DFT results

Crystal & Space group & Method & Remark & Energy of mixing from GeC and SnC in the Cmmm structure [meV/atom] \\
\hline
SnGeC₂ & Amm2, orthorhombic & DFT-HSE06 & doubtful: it includes the strain energy of another functional's geometry & 49.33 \\